formula & space group & system & method & result \\
\hline
Co & P63/mmc & B trapped at a vacancy, ferromagnetic, B next to 12 Co & RPBE & lowest of the three local vibrational mode energies of B (host atoms fixed) 14 meV; second-lowest of the three local vibrational mode energies of B (host atoms fixed) 14 meV; vibrational quantum hν of B in a rigid host (stiffest of three modes) 21 meV \\
RhSi & Pnma, #62 & B bound to the Rh vacancy, B coordinated by 3 Si and 2 Rh & r²SCAN & lowest of the three local vibrational mode energies of B (host atoms fixed) 28 meV; second-lowest of the three local vibrational mode energies of B (host atoms fixed) 73 meV; vibrational quantum hν of B in a rigid host (stiffest of three modes) 82 meV \\
TaC & Fm-3m, #225 & interstitial B (B(i)), ground-state configuration, B adjacent to 3 C and 1 Ta & r²SCAN & lowest of the three local vibrational mode energies of B (host atoms fixed) 84 meV; second-lowest of the three local vibrational mode energies of B (host atoms fixed) 84 meV; vibrational quantum hν of B in a rigid host (stiffest of three modes) 96 meV \\
Ti2AlC & P63/mmc, #194 & diffusion of interstitial B, at the highest saddle for diffusion within the (001) plane, B next to 3 Al and 2 Ti, host Al displaced off the lattice sites & r²SCAN & lower vibrational energy ħω of B perpendicular to the migration path (host atoms fixed) 39 meV; upper local-mode energy ħω_⊥ of boron transverse to the path (frozen host) 68 meV \\